Simulation summary

Formula	Space group	Case	Method	Remark	Result
PbSe	-	nanosheet	LDA	without LO-TO splitting	top zone-centre optical mode 209 cm⁻¹
In4GaAlP6	Cm	-3% uniaxial strain along [100]	GGA-PBEsol	-	hole conductivity effective mass (directional harmonic mean) 0.209 m_0; energy difference ΔE with respect to the unstrained lattice 4.596 meV per atom; uniaxial stress (tension positive) -1.955 GPa
Sc2TaVAl2As2	Pm	-	LDA	-	electronic density of states near the Fermi level (within about 0.2 eV) 0.378 states/eV per atom
ThCN	C2/m	-2% biaxial strain parallel to (100)	SevenNet-l3i5 (machine-learned potential)	-	cell volume per atom 16.6 Å³ per atom
GeSi3	P3m1	at 2 GPa	revPBE	-	electron effective mass m* 0.29 m_0
WMoMnB2	Cmmm	-1.5% biaxial strain parallel to (001)	GGA-PBEsol	-	cell volume per atom 10.2 Å³ per atom
Sn3SSe5	R3	-1.5% biaxial strain parallel to (0001)	LAK	-	electron effective mass m* 0.33 m_0
Sn3ZnO4	C2/m	-	LDA	-	calculated min. direct gap 1.104 eV
MnFePt2	Pmmm	-	PW91	not the ground state; doubtful: it includes the strain energy of another functional's geometry	formation energy per atom -0.31 eV per atom
Sb4Se3Te3	-	sheet, -1.5% biaxial strain in its plane	LDA	-	IP 5.03 eV
Ge5Si	Imm2	+0.5% biaxial strain parallel to (001)	GGA-PBEsol	doubtful: the gap is so narrow that the bands may be inverted	hole conductivity effective mass (directional harmonic mean) 0.055 m_0
Ga3P2As	Imm2	-2.4% strain applied along the [001] axis	PET-OMAD-S+D3(BJ) (machine-learned potential)	-	energy difference ΔE with respect to the unstrained lattice 2.729 meV per atom; uniaxial stress (tension positive) -1.761 GPa